Computed values

A neutral Pt-on-Sn antisite in Pt4Sn in C2/c (30-atom cell, Pt-rich) was studied in DFT-LDA (remark: doubtful: it includes the strain energy of another functional's geometry), where its ΔEf equals 1.07 eV.

A neutral Ba vacancy (VBa) in MgBaS2O8 in R-3 (48-atom cell, μi = μi(pure element)) was studied in r2SCAN+D3(BJ), where its ΔEf equals 12.36 eV.

A neutral Sb-on-Te antisite (SbTe) (site 5 of 5) in Bi2Sb2STe5 in Cm (30-atom cell, μi = μi(pure element)) was studied in MACE-MPA-0+D3(BJ) (machine-learned potential), where its ΔEf equals 0.36 eV.

A neutral S-on-Se antisite (site 3 of 3) in Cd3ZnSSe3 in Pm (32-atom cell, from the pure elements) was studied in r²SCAN, where its ΔEf equals -0.20 eV.

A neutral Pt-on-Pd antisite (PtPd) (site 1 of 2) in Pd3PtTe8 in C2/m (36-atom cell, μi = μi(pure element)) was studied in HSE (remark: doubtful: it includes the strain energy of another functional's geometry), where its ΔEf equals -0.30 eV.

Within r²SCAN, a neutral Si-on-Cu antisite (SiCu) in CuRhScSi2 in I-4m2 (25-atom cell, μi = μi(pure element)) is found to have a ΔEf of 0.33 eV.

A neutral Ga-on-Al antisite (next to 1 P and 3 Sb) in GaAl4P2Sb3 in Imm2 (30-atom cell, from the pure elements) was studied in DFT-LDA (remark: doubtful: it includes the strain energy of another functional's geometry), where its ΔEf equals 0.14 eV.

Within r2SCAN+SOC, a neutral Al vacancy (VAl) (site 1 of 2) in Al4Y5La in P4/mmm (40-atom cell, μi = μi(pure element)) (remark: doubtful: it includes the strain energy of another functional's geometry) is found to have a ΔEf of 1.33 eV.